Crystal, Space group, System, Functional, Remark, Result
"hydroxylated hexagonal La2O3(0001), with 10.0 OH per nm²", -, "surface O atom (bonded to 2 H and 2 La; donating 2 H bonds to O; 0.3 Å above the adsorbate-free surface's top heavy atom) beside reacted HCl (split into Cl (on La) and H (on O)), coverage 0.83 per nm²", r2SCAN ΔSCF on r2SCAN+rVV10 geometries, "its lab check passed, but had no case like this; one of several forms of this termination; the surface is metastable, as it has a lower form; the substrate's O line converged slowly; other products may be lower", O 1s BE shift from the substrate line (initial-state part only) 2.10 eV
first-order saddle point along the gas-phase silylation pathway from MoOCl3 + SiH2Cl2 to MoO(SiHCl2)Cl2 + HCl, -, on the S = 1/2 spin surface, ωB97X-D3(BJ), -, length of the developing hydrogen–chlorine bond 1.47 angstrom; MBO of the forming H–Cl bond 0.52
(0001)-oriented β-Si3N4 with 6.0 NH2 and 6.0 NH surface species per nm², -, "band of the symmetric N-H stretch of NH2 bonded to Si (one mode per cell) at the reacting site after the step N-H* + Hf(NEtMe)4 → N-Hf(NEtMe)3* + HNEtMe, computational cell 1.5 nm² in area", r2SCAN+rVV10, such values missed their lab check in r2SCAN+rVV10; the product may have lower forms, harmonic vibrational frequency 3481 1/cm; band position with Morse anharmonic correction 3322 1/cm; harmonic frequency with H replaced by D 2518 1/cm
"H/Si(110) (1 ML, one H on each top Si)", -, "Si atom (in SiH3; bonded to 3 H, and to Si of the surface) of the adsorbed product of the step Si-H* + SiH3(NiPr2) → Si-SiH3* + HNiPr2, surface coverage 0.80 nm⁻²", r2SCAN on r2SCAN+rVV10 geometries, the product may have lower forms, "ground-state Bader charge of Si 1.93 e; Bader charge on Si in the core-hole state, including the charge of the hole 0.83 e; screening electrons gained by the adsorbate with the core hole (Bader count, which overstates charge transfer) 0.85"
interstitial Sn in organosilicate glass (SiCOH) with a methyl-to-Si ratio of 1, -, "charge state +2, averaged over the lowest-energy site in each cell", r2SCAN, the glass is a bond-switching model, atoms-in-molecules (AIM) charge on Sn 1.52 e; net spin magnetization 0.0 μB
"Ge–H cleavage of GeH2(GeH3)-H by NH2O⁻ (germanium cluster model, aqueous)", -, "3 additional explicit H₂O, etchant at 1 mol L⁻¹, alternative pathway (associative) rather than the lowest found", ωB97M-V/SMD//B3LYP-D4, this method missed its lab check; ωB97M-V's barriers for Ge and SiGe are far above those from measured etch rates, maximum Gibbs energy rise from the reactants or any minimum to a later transition state at 25 °C 124.5 kJ mol⁻¹
ordered In0.5Ga0.5As, -, "struck In lattice atom, CuAu-ordered zinc-blende lattice, recoiling atom coordinated by 4 As, 144-atom supercell at 0 K, launched along [1 0.68 -0.52] (62° from the nearest bonded neighbour), 1.3 Å impact parameter on the As atom 4.7 Å ahead, one trajectory, recoil energy 10.9 eV", r2SCAN, not checked against measurements, stored energy of the relaxed damage 4.80 eV
Sn_In with added F near the a-HfO2/a-In2O3 interface, -, "0.3 Å deep in a-In2O3, measured from interface 1", r2SCAN, one site in one model; not checked against measurements, "binding energy with respect to atomic F (positive = exothermic binding), q = +1 → +1 2.48 eV"
α-cristobalite SiO2(101) surface with 2.4 OSi(CH3)3 and 2.4 OH groups per nm², -, "O atom (in C5H5F3O2; bonded to C, and to Si of the surface; accepting an H bond from O) of reacted trifluoroacetylacetone (enol) (turned into C6H8F3O2 (with CH3 from the slab, on Si)), surface coverage 0.61 nm⁻²", r2SCAN on r2SCAN+rVV10 geometries, one of several forms of this termination; other products may be lower, "ground-state Bader charge of O -1.38 e; Bader charge on O in the core-hole state, including the charge of the hole -0.79 e; screening electrons gained by the adsorbate with the core hole (Bader count, which overstates charge transfer) 0.29"
"GaN(0001), with NH2 on three in four of the top Ga atoms and NH3 on the rest, after adsorbing 3.8 HF per nm²", -, 1.05 nm² cell, RPBE//r2SCAN+rVV10, the polar slab has an unscreened field, "vacuum level offset between the modified and unmodified surfaces (modified minus unmodified), referenced to the bulk-like region of the slab 0.24 eV"
"4H-SiC(000-1), with one H on each top C atom, after adsorbing 3.1 HCl per nm²", -, 0.98 nm² cell, rev-vdW-DF2//r2SCAN+rVV10, "a rebuilt layer, which a real surface needn't reach; on the hexagonally stacked one of this polytype's two terraces; r2SCAN+rVV10 missed its lab check on level shifts", "vacuum level offset between the modified and unmodified surfaces (modified minus unmodified), referenced to the bulk-like region of the slab 0.85 eV"
diffusion of O toward the bulk at the Al/Ir-terminated IrAl(110) surface, -, "initial state: most stable surface site, final state: most stable subsurface site down to 2.15 Å, moving atom: the most weakly adsorbed of 3 O per cell (5.9 nm⁻²), others remain adsorbed", r2SCAN+rVV10 + harmonic transition-state theory on rescaled rev-vdW-DF2 geometries and vibrations, "not checked against measurements; rough, as the saddle is mainly a motion of other atoms; the saddle leads to a state with another adatom moved", decimal logarithm of the rate constant k in reciprocal seconds at 200 °C -17.9; decimal logarithm of the rate constant k in reciprocal seconds at 300 °C -12.6; decimal logarithm of the rate constant k in reciprocal seconds at 400 °C -8.8
the transition state of the gas-phase protolysis TaH3Cp2 + CH3C(O)OH → TaH2(CH3C(O)O)Cp2 + H2, -, singlet path, ωB97X-D3(BJ), -, H···H distance (forming bond) 1.05 angstrom; Mayer bond order of the nascent H–H bond 0.35
(001)-oriented anatase-phase TiO2 with HCl adsorbed on its previously bare surface at an areal density of 0.8 nm⁻², -, "periodic surface cell, 1.28 nm² in area", r2SCAN+rVV10, "a rebuilt layer, which a real surface needn't reach; from a provisional projection; the starting surface has a lower form", "⟨ICOHP⟩ of intact O–Ti back bonds, before modification, surface O sites taking up 1 added H -7.91 eV; back-bond strength as mean ICOHP after modification, intact O–Ti bonds of surface O bonded to 1 added H -7.18 eV"
H diffusion in bulk hcp Ti, -, -, PBEsol, the same calculation in r2SCAN missed its lab check, energy of substitutional H relative to the lowest-energy H configuration there 1.94 eV; ΔE(H_i) relative to the most stable H state there 0.00 eV
gaseous ScCl3(OH2), -, name: aquatrichloroscandium, binary-encounter-Bethe (BEB) theory on G0W0 levels//ωB97X-D3(BJ), not checked against measurements, total electron impact ionisation cross-section at 100 eV 15.8 Å²; total electron impact ionisation cross-section at 200 eV 12.3 Å²; total electron impact ionisation cross-section at 500 eV 7.17 Å²; total electron impact ionisation cross-section at 1000 eV 4.33 Å²
w-aluminum nitride, -, "yttrium at the aluminum position complexed with a nitrogen interstitial (Y_Al–N_i), charge -1, atom: N with 1 N at 1.49 Å, 2 Al at 1.76 to 1.87 Å and 1 Y at 2.19 Å, part of the defect", r2SCAN, -, ground-state Bader charge of N -1.50 e; defect-induced change in the Bader charge on nitrogen 0.90 e
reaction Cu(P(CH3)3)(Cp)* → Cu(P(CH3)3)* + (Cp)* on Al-terminated θ-CuAl2(001) precovered with 16.4 H per nm², -, slab area 1.83 × 10⁻¹⁴ cm² per cell, harmonic transition-state theory on optB88-vdW//rev-vdW-DF2, "the same calculation in rev-vdW-DF2 missed its lab check on clean surfaces' barriers; the surface itself rearranges; the layer rearranges into a higher form than its reference, and a lower one may exist; the saddle has no imaginary mode on a rigid slab; may include a further rebuilding of the surface; may be too fast, as any rise to the separated fragments isn't counted", "log10(k1/s⁻¹), forward step, T = 200 °C 12.9; log10(k1/s⁻¹), forward step, T = 300 °C 13.1; log10(k1/s⁻¹), forward step, T = 400 °C 13.1"
non-polar orthorhombic (Pbcn) Hf0.5Zr0.5O2 with Ba on 3.12% of the cation sites and Ta on 6.25% of the cation sites, -, "stress-free, one quasi-random Zr15Hf14Ta2BaO64 cell", HSE06 on r2SCAN+rVV10 geometries, not checked against measurements, relative energy with respect to the ferroelectric Pca2_1 phase 2.9 meV per formula unit
reaction NiCp(NO)* → Ni(NO)* + (Cp)* on Al/Ni-terminated NiAl(110) precovered with 22.4 Ni per nm², -, slab area 0.94 × 10⁻¹⁴ cm² per cell, harmonic transition-state theory on rev-vdW-DF2, "this method missed its lab check on clean surfaces' barriers; the surface itself rearranges; the layer rearranges into a higher form than its reference, and a lower one may exist; an adsorbed state may be short-lived; only an estimate, as no saddle converged; may be too fast, as any rise to the separated fragments isn't counted", "log10(k1/s⁻¹), forward step, T = 200 °C 8.5; log10(k1/s⁻¹), forward step, T = 300 °C 9.2; log10(k1/s⁻¹), forward step, T = 400 °C 9.8"
"indium gallium oxide (amorphous, 1 In per 5 Ga)", -, "In atom (bonded to 6 O; 2.77 Å from the defect) at interstitial H (charge +1; as a hydroxyl; nearest metals Ga at 2.4 Å, Ga at 2.5 Å, Ga at 2.6 Å, In at 2.8 Å and Ga at 2.8 Å)", HSE06 on r2SCAN geometries, "such values missed their lab check, which had only other elements; a learned potential made the glass", nuclear quadrupole interaction constant C_Q(¹¹⁵In) -126 MHz
amorphous phase of In-Ga-Zn-O with 10:1:1 cation stoichiometry, -, "O atom (neighbours Ga at 1.91 Å (which has 5 O), In at 2.07 Å (5 O), In at 2.25 Å (6 O)), quenched sample no. 6, free of defects, convolved with a 1 eV broadening function, energies calibrated on the observed peak of ZnO", r2SCAN with half a core hole, not checked against measurements; a learned potential made the glass, "maximum cross-section σ_max of the 1st of 3 O K-edge absorption peaks 1.05 Mb; σ_peak (O K-edge, 2nd of 3 peaks) 0.86 Mb; O K-edge XANES intensity at the top of peak 3 of 3 (as a cross section) 0.66 Mb"
platinum (Pt), Fm-3m, S_i migration, r2SCAN + harmonic transition-state theory, "not checked against measurements; run without spin, though r2SCAN would give the crystal moments; the small cell strains the interstitial, raising its energy; the small cell strains the saddle, raising its energy; most of the impurity would be trapped at vacancies, so a measured diffusivity would be lower", log₁₀ D (D in m²/s) at 100 °C -19.2; log₁₀ D (D in m²/s) at 400 °C -13.5; log₁₀ D (D in m²/s) at 800 °C -10.9; apparent activation energy of the diffusion coefficient at 400 °C 0.95 eV; log10 of the diffusion pre-exponential factor D0 (m²/s) at 400 °C -6.4
β-gallia, -, "sulfur at the oxygen position complexed with a vacancy on the gallium sublattice (SO–VGa), CN(Ga site) = 4 O at 1.84 Å on average, CN(O site) = 3 Ga at 1.91 Å on average, total moment 0 μ_B in the -1 charge state and 1 μ_B in the -2 charge state, using the metastable structure of the -1 charge state", HSE06, the same atoms are lower as another defect; a lower electronic state was found; one charge is never the lowest (negative U); one vibration describes it poorly; such values missed their lab check, Huang–Rhys S of the final charge state -1 after a vertical transition at the geometry of charge state -2 33; effective harmonic phonon energy of the q = -1 potential energy curve in the -1/-2 configuration coordinate diagram 65 meV; effective harmonic phonon energy of the q = -2 potential energy curve in the -1/-2 configuration coordinate diagram 38 meV